DFT results

According to r2SCAN molecular dynamics, the recoil ejection of GeCl from the surface of initially clean asymmetric-dimer Ge(100)-p(2×2) with HCl added to a coverage of 3.1 × 10¹⁴ cm⁻² (single 6.964 eV recoil event, entire GeCl fragment knocked perpendicularly away from the surface, initially held by 3 Ge–Ge bonds with its Ge atom 2.03 Å lower than the highest atom, lateral cell area 1.28 nm², 0 K) has a net spin moment inside the atomic spheres of the GeCl at 161.39 fs of 0.00 Bohr magnetons, a net spin moment inside the atomic spheres of the GeCl at 200.99 fs of 0.24 Bohr magnetons and a net spin moment inside the atomic spheres of the GeCl at 247.19 fs of 0.32 Bohr magnetons.